DFT results

According to GGA-PBEsol, Al diffusion along the Σ3 (110) twist grain boundary in bcc Mo (remark: the same calculation in r2SCAN missed its lab check) has an energy of the segregated solute minus that at its most stable site in bulk Mo of 0.05 eV.